DFT results

SnAt2, Al_Sn in a sheet, 1 in 12
functional: DFT-r2SCAN
net spin moment of the cell: 1 μB
largest spin moment on one atom: 0.436 μB

CaH2F4 in Fddd, No. 70, V_F (q = 0), 28-atom cell
functional: DFT-PBEsol
net spin moment of the cell: 0.999 μB

SnGeO4 in Cmmm, Al substituting for Sn, 25% Al
functional: DFT-PBEsol
remark: doubtful
net spin moment of the cell: 0.180 μB
largest spin moment on one atom: 0.033 μB

zircon-type HfSiO4, vanadium substituting for Hf, 25% V
functional: AM05+U
net spin moment of the cell: 1 μB
largest spin moment on one atom: 1.105 μB

two-layer pseudowollastonite (CaSiO3), vanadium substituting for Si (site 1 of 2), 1 in 6
functional: DFT-PBEsol
net spin moment of the cell: 1 μB
largest spin moment on one atom: 0.731 μB

stannite Cu2ZnGeS4 in I-42m, No. 121, Nb_Ge, 1 in 5
functional: DFT-PBEsol
net spin moment of the cell: 0.963 μB
largest spin moment on one atom: 0.521 μB

Ag2CuAlSe4 in I-4, No. 82, Co_Cu, 1 in 4
functional: DFT-PBEsol
remark: doubtful
net spin moment of the cell: 1.325 μB

Gd2ZnO4 in C2/m, No. 12, Al_Zn, 1 in 4
functional: PBEsol+SOC
remark: doubtful
net spin moment of the cell: 54.63 μB
largest spin moment on one atom: 6.738 μB
largest orbital moment on one atom, in size: 0.021 μB

Mg2SiO4 in Fd-3m, No. 227, Cd_Si, 12.5% Cd
functional: r2SCAN+rVV10
net spin moment of the cell: 2 μB
largest spin moment on one atom: 0.292 μB

CuBC4N4 in P-43m, Cl substituting for C, 1 in 16
functional: SCAN+rVV10
net spin moment of the cell: 1 μB
largest spin moment on one atom: 0.556 μB

alpha-TcCl3, Se_Cl (site 2 of 3), 1 in 18
functional: DD-PBE0
net spin moment of the cell: 1 μB
largest spin moment on one atom: 1.239 μB

NaH4O2I in P-1, No. 2, Se_I, 1 in 6
functional: MS0
net spin moment of the cell: 1 μB
largest spin moment on one atom: 0.514 μB

Ga4BAs3Sb2 in R3m, neutral H interstitial, 40-atom cell
functional: DFT (LDA)
remark: doubtful
net spin moment of the cell: 0.387 μB
largest spin moment on one atom: 0.230 μB

Ga7As5Sb2 in Imm2, No. 44, V_As (q = 0) (site 1 of 3), 28-atom cell
functional: DFT-HSE06
remark: doubtful
net spin moment of the cell: 0.250 μB
largest spin moment on one atom: 0.032 μB

Li2FeBr4 in Cmmm, No. 65, V_Li (q = 0), 28-atom cell
functional: DFT-r2SCAN
net spin moment of the cell: 17 μB
largest spin moment on one atom: 3.738 μB

SrCoGe2 in R-3m, No. 166, V_Ge (q = 0), 32-atom cell
functional: DFT-PBEsol
remark: doubtful
net spin moment of the cell: 3.852 μB

Mg2Ga10B3N3P12 in P1, No. 1, close pair
functional: r2SCAN+D4
remark: doubtful
net spin moment of the cell: 0.284 μB
largest spin moment on one atom: 0.058 μB

GdNiSb in F-43m, Co substituting for Ni, 1 in 8
functional: vdW-DF2
remark: doubtful
net spin moment of the cell: 56.78 μB
largest spin moment on one atom: 6.782 μB

2H-BaNiO3 in P63/mmc, V substituting for Ni, 1 in 6
functional: DFT-PBEsol
net spin moment of the cell: 1 μB
largest spin moment on one atom: 0.252 μB

HfZrO4 in I41md, Ta substituting for Hf, 1 in 4
functional: optB88-vdW
net spin moment of the cell: 0.971 μB
largest spin moment on one atom: 0.634 μB

NiAl2O4 in I41/amd, Rh substituting for Al, 1 in 8
functional: DFT-HSE06
net spin moment of the cell: 8 μB
largest spin moment on one atom: 1.727 μB

NaReF6 in Fm-3m, No. 225, Cr_Re, 1 in 4
functional: DFT-r2SCAN
net spin moment of the cell: 7 μB

SrCaMnSe3 in Cmcm, I substituting for Se (6-fold site), 1 in 18
functional: DFT-PBEsol
remark: not the ground state
net spin moment of the cell: 29 μB
largest spin moment on one atom: 4.060 μB

SrLa3Zn2 in P4/mmm, No. 123, Cu_Zn, 1 in 8
functional: DFT-r2SCAN
remark: doubtful
net spin moment of the cell: 2.002 μB
largest spin moment on one atom: 0.259 μB

Cs2ScCl5 in P4/mmm, No. 123, Mg_Sc, 1 in 4
functional: DFT-r2SCAN
remark: doubtful: the moment doesn't fit the electron count, so bands are partly filled on this k-mesh
net spin moment of the cell: 0.893 μB
largest spin moment on one atom: 0.150 μB

In7GaSe6S2 in P3m1, No. 156, Cd_In (site 2 of 7), 1 in 21
functional: r2SCAN+D3(BJ)
remark: doubtful: the moment doesn't fit the electron count, so bands are partly filled on this k-mesh
net spin moment of the cell: 0.565 μB
largest spin moment on one atom: 0.058 μB

β-NiC2O4, V_C (q = 0), 28-atom cell
functional: DFT-r2SCAN
remark: not the ground state
net spin moment of the cell: 8 μB
largest spin moment on one atom: 1.708 μB

hexagonal perovskite Ba3CaRu2O9, Cl_O (next to 1 Ru), 1 in 18
functional: DFT-PBEsol
remark: not the ground state
net spin moment of the cell: 7 μB
largest spin moment on one atom: 1.004 μB

Y2Sc2GaN5 in R3m, No. 160, C_N (next to 3 Ga and 3 Y), 1 in 15
functional: DFT (LDA)
net spin moment of the cell: 0.958 μB
largest spin moment on one atom: 0.449 μB

Cu2ZnGeS3Te in Cm, No. 8, Mn_Cu, 1 in 8
functional: r2SCAN+rVV10
remark: doubtful: the moment doesn't fit the electron count, so bands are partly filled on this k-mesh
net spin moment of the cell: 4.469 μB
largest spin moment on one atom: 4.176 μB

CaBi2O6 in P42/mnm, No. 136, V_Bi (q = 0), 36-atom cell
functional: DFT-PBEsol
remark: doubtful: the cell isn't fully relaxed
net spin moment of the cell: 5 μB
largest spin moment on one atom: 0.835 μB

MgZn2WO6 in R3, No. 146, V_Zn (q = 0) (3-fold site), 40-atom cell
functional: DFT-r2SCAN
net spin moment of the cell: 2 μB
largest spin moment on one atom: 0.324 μB